Simulation summary

## ZrHfAsP [P-6m2, no. 187], neutral Hf on the Zr site, 32-atom cell
hybrid DFT (HSE06) results
density of electronic states g(E) within roughly 0.4 eV on either side of the Fermi level: 0.233 states/eV per atom

## moncheite (platinum ditelluride), Fe-for-Pt substitution, 1 in 9
r²SCAN+rVV10 results
density of electronic states g(E) within roughly 0.4 eV on either side of the Fermi level: 0.333 states/eV per atom